Task: estimate the HSE06 on r2SCAN+rVV10 geometries result for a free-standing (11-20) film of 3 cation layers cut from α (corundum, R-3c) Ga2O3 (indexed on a 5.0 × 5.0 × 13.4 Å cell, bare) (remark: not checked against measurements; it may have no barrier to the lower form; only metastable; the k-mesh can miss a band edge).
Answer: ionisation potential averaged over the two faces 8.16 eV, χ (mean of both faces) 4.92 eV and calculated band-gap energy (counting any surface states) 3.25 eV

Q: What does optB88-vdW//r2SCAN+rVV10 give for an inhibitor layer of dichlorodimethylsilane (bound by SiMe2Cl2 → SiC2H5Cl2* + ½ H2) on clean Ru(0001) (1.57 nm² cell) (remark: r2SCAN+rVV10 missed its lab check on layers' densities and losses; a denser layer of further products may form; a molecule has in effect broken)?
A: The stepwise reaction energy per added molecule for a coverage increase from 1.9 to 2.5 molecules/nm² is -0.58 eV.

Q: What does RPBE give for vacancy-assisted diffusion of substitutional Pd on Ti sites in NTi (path: the lowest for long-range travel) (remark: a rival form or path lies close; not checked against measurements)?
A: The minimum eigenvalue of ΔPij = Pij(saddle) − ⟨Pij(ground state)⟩, averaged over orientations, P being the elastic dipole tensor (positive for expansion) is -0.4 eV, the intermediate principal component of the activation elastic dipole, saddle point minus orientation-averaged ground state (positive if it expands the crystal) is 8.6 eV and the max. principal value of the migration dipole tensor, transition state minus orientational average of the ground state (> 0 for expansion) is 17.5 eV.

Q: What does HISS + one-dimensional multiphonon theory with HSE06 coupling give for As(Si) in β-N4Si3 (net spin 0 μB at charge -1 and 1 μB at charge -2) (remark: it has rearranged away from the named sites; one charge is never the lowest (negative U); the carrier changes its orbital on the way; from an extrapolated curve; depends on where the coupling is taken; such values missed their lab check badly, and real capture can be far faster)?
A: The direct non-radiative multiphonon capture cross-section for electrons at 300 K, defect initially in charge state -1 is 2.9e-19 cm².

Task: estimate the r²SCAN result for the Σ19 (32-50)[0001] symmetric tilt grain boundary in hcp Hf (remark: not checked against measurements; the work of separation may be too high; may not be converged; may depend on the cell's size).
Answer: separation energy 3.55 J/m^2

Task: estimate the r2SCAN-D4//PBE0-D3(BJ) result for the gas-phase reaction cyclo[CH(CH3)CH2CH2CH2CH2] → cyclo[CH(CH3)CH2CH2CHCH] + H2 (remark: not checked against measurements).
Answer: heat of reaction, ΔH, at 298 K 116.5 kJ mol⁻¹

Q: What does ωB97X-D3(BJ) give for gaseous WF⁻ (quintet, anion of: tungsten monofluoride)?
A: The zero-point energy is 0.033 eV and the vibrational constant ωe is 534 cm⁻¹.

Task: estimate the PBEsol result for F(i) in 4H-CSi in #186 (in the lowest form on its migration path) (remark: a rival form or path lies close; not checked against measurements).
Answer: Ω_rel for q = -1 with EF at the valence-band maximum 8.8 Å^3 and relaxation volume of the defect with charge -1, electron chemical potential at the CBM 8.6 Å^3